formula; space group; system; theory; remark; result
Ti2CN(110); P4/mmm, tetragonal; 12.9-Å-thick slab; PBE; -; density of states within about 0.2 eV of the Fermi level 0.319 states/eV per atom
MgSc2V2Cd(100); Cmmm, orthorhombic; 3.8-Å-thick slab; PBEsol; -; density of states within about 0.2 eV of the Fermi level 1.533 states/eV per atom
cobalt(111); Fm-3m, cubic; 8.0-Å-thick slab; PW91; -; "density of states within about 0.2 eV of the Fermi level 0.754 states/eV per atom; spin polarisation near the Fermi level -60.19 %; largest spin moment on one atom 1.723 μB"
WMo6(11-20); R-3, rhombohedral; 11.7-Å-thick slab; r²SCAN; -; density of states within about 0.2 eV of the Fermi level 0.648 states/eV per atom
TiCrO4; Cmmm, orthorhombic; -; revPBE+U; -; "density of states within about 0.2 eV of the Fermi level 0.174 states/eV per atom; spin polarisation near the Fermi level 99.90 %; largest spin moment on one atom 2.570 μB"
AuIn4(110); Ccce, orthorhombic; 5.7-Å-thick slab; PBEsol; -; density of states within about 0.2 eV of the Fermi level 0.569 states/eV per atom
iron(001); Fm-3m, cubic; 5.1-Å-thick slab; PBE; doubtful; density of states within about 0.2 eV of the Fermi level 2.587 states/eV per atom
RuNi3(100); Pmmn, orthorhombic; 8.2-Å-thick slab; PBEsol; -; density of states within about 0.2 eV of the Fermi level 1.733 states/eV per atom